Calculated properties

crystal & symmetry & case & method & remark & result \\
\hline
MoSSe & Pnnm & Cl substituting for Se, 1 in 8 & HSE06+D3(BJ) & - & calculated HOMO-LUMO gap 0.000 eV \\
TiSi2C3 & #8 & neutral Va_Ti (site 2 of 2), 48-atom host supercell, chemical potentials taken from the elemental phases & LDA & doubtful: it includes the strain energy of another functional's geometry & E_form 6.28 eV \\
Cu2ZrS3 & #8 & - & GGA-PBEsol & - & volume 17.2 A^3/atom \\
Zr4S3OH4Br4 & #160 & - & rMS-RPBEl & doubtful: it includes the strain energy of another functional's geometry & enthalpy of formation -1.25 eV atom⁻¹ \\
SrMg2Rh2 & #139 & Pb_Mg, 1 of 10 replaced & SOGGA & doubtful: it includes the strain energy of another functional's geometry & substitution energy E_sub -0.55 eV \\
Y3Ag2Ga & P4/mmm & - & PET-OMat-S (machine-learned potential) & - & volume 23.8 A^3/atom \\
TiCu4ZnAl2 & #123 & Au_Zn, 1 of 4 replaced & vdW-DF-cx & doubtful: it includes the strain energy of another functional's geometry & substitution energy E_sub 0.21 eV \\
copper & #12 & Pd_Cu (site 1 of 2), 1 of 27 replaced & HSE & - & DOS near EF (about ±0.4 eV) 0.202 states/eV per atom \\
Ga3Al3N2P4 & #6 & Ge_Ga (next to 3 N), 1 of 6 replaced & LMBJ & - & calculated HOMO-LUMO gap 0.000 eV \\
TaMo3CN3 & #156 & neutral C_N (site 2 of 3), 32-atom host supercell, chemical potentials taken from the elemental phases & vdW-DF3-opt2 & doubtful: it includes the strain energy of another functional's geometry & E_form 0.92 eV \\
YRh4Ga2Al(10-10) & #166 & film thickness 3.7 Å & r²SCAN & - & DOS near EF (about ±0.2 eV) 0.523 states/eV per atom \\
Cu2HgSnS4 & I-42m & Pb substituting for Hg, 1 in 4 & r²SCAN & - & unit-cell edge length a 5.664 Å; cell parameter along the c axis 10.85 Å; doped-site bond distance d_avg, averaged over the 4 nearest neighbours 2.787 Å; ΔV_atom/V_atom 1.970 % \\
TiHf2NbO8(1 0 0) & #65 & film thickness 10.1 Å & optB88-vdW & - & calculated E_gap 0.00 eV \\
Cd4AtCl7 & #1 & - & GGA-PBEsol & doubtful: the cell and its end members may not have kept one structure & enthalpy of mixing ΔH_mix from the I-42d end members CdAt2 and CdCl2 2.89 meV per atom \\
TaFePt2 & #123 & neutral Pt_Fe, 32-atom host supercell, chemical potentials taken from the elemental phases & GGA-PBEsol & - & E_form -0.39 eV \\
RbKC2(0 1 0) & #62 & film thickness 14.3 Å & r²SCAN & - & calculated min. direct gap 3.216 eV \\
Cr3Ir & Pm-3n & W substituting for Ir, 1 in 8 & GGA-PBEsol & - & DOS near EF (about ±0.4 eV) 1.279 states/eV per atom \\
PtNi3Al6 & #156 & - & HISS & - & DOS near EF (about ±0.2 eV) 0.177 states/eV per atom \\
MnRhCoGa & #216 & Fe_Mn, 1 of 8 replaced & OFR2 & - & DOS near EF (about ±0.4 eV) 0.539 states/eV per atom; spin polarisation near the Fermi level 54.15 %; total magnetic moment per cell 33.96 Bohr magnetons; maximum local spin moment 3.168 Bohr magnetons \\
ZrNbMo & #74 & - & r2SCAN+SOC & - & DOS near EF (about ±0.4 eV) 1.056 states/eV per atom \\
Cs2AuCdO(0 1 0) & #11 & film thickness 4.9 Å & r²SCAN & - & average nearest-neighbor distance 2.445 Å; geometric slab thickness excluding atomic radii 3.370 Å; closest atom–atom distance 2.046 Å \\
Fe3CoPt4(1 1 0) & #123 & film thickness 5.7 Å & HISS & doubtful: the cells may be in different spin or electronic states, so their differences needn't come from the stated change & E_vac − EF 4.75 eV \\
KLiZnTe2(1 1 0) & #12 & film thickness 8.3 Å & TASK & - & ionization energy 4.71 eV \\
Y5ScNi2Zn4 & #12 & - & r²SCAN & - & average distance from Sc to its 14 nearest neighbors 3.164 Å; average distance from Y to its 14 nearest neighbors 3.205 Å \\